Calculated properties

* a-Ga-Zn-O (cation ratio Ga:Zn = 1:2), Zn atom (bonded to 4 O; 2.87 Å from the defect) at interstitial H (charge +1; as a hydroxyl; nearest metals Zn at 2.4 Å, Zn at 2.4 Å, Zn at 2.4 Å, Ga at 2.6 Å and Zn at 2.8 Å): LAK on r2SCAN geometries (remark: such values missed their lab check; a learned potential made the glass; includes a lasting rearrangement of the glass) ⁶⁷Zn quadrupole coupling C_Q (eQV_zz/h) 27.4 MHz
* amorphous In-Zn oxide (In:Zn = 1:5), Zn atom (bonded to 4 O at 1.94 to 2.05 Å) (the lower in coupling of 2 such), defect-free, quenched sample 3: LAK on r2SCAN geometries (remark: such values missed their lab check; a learned potential made the glass) ⁶⁷Zn quadrupole coupling C_Q (eQV_zz/h) -16.3 MHz
* a-Ga-Zn-O (cation ratio Ga:Zn = 1:5), Zn atom (bonded to 4 O at 1.95 to 2.04 Å), defect-free, melt-quenched sample 5: r2SCAN with semicore states (remark: such values missed their lab check; a learned potential made the glass) ⁶⁷Zn quadrupole coupling C_Q (eQV_zz/h) -17.4 MHz
* amorphous In-Zn oxide (In:Zn = 1:2), Zn atom (bonded to 5 O at 1.96 to 2.35 Å), defect-free, quenched sample 4: r2SCAN with semicore states (remark: such values missed their lab check; a learned potential made the glass; the sign means little, as η is near 1) ⁶⁷Zn quadrupole coupling C_Q (eQV_zz/h) -17.1 MHz